Simulation summary

r2SCAN+rVV10 run on YPt3Ge (P4mm) finished: magnetic moment per atom = 0.00 Bohr magnetons per atom
r2SCAN+U run on ZnMg5O6 (C2/m) finished: atomic volume = 9.4 Å^3/atom
r2SCAN run on AlGaFe3 (R-3m) finished: atomic volume = 13.7 Å^3/atom
r2SCAN run on calcium-ferrite-type CaGa2O4 (Pnma) finished: highest principal lattice thermal conductivity (LTC) at 600 K from an r2SCAN phonon BTE calculation = 5.31 W/m·K
r2SCAN run on Ti2K2O5 (C2/m) finished: enthalpy of formation = -2.91 eV atom⁻¹
r2SCAN run on Sc2Ge2O7 (Fd-3m), (111) surface finished: surface energy per unit area = 1.60 J/m2
r2SCAN run on In4AgSr (Cmcm), (150) surface plane finished: work function Φ = 3.69 eV
r2SCAN+rVV10 run on InSbS3 (Pnma) finished: calculated E_gap = 1.66 eV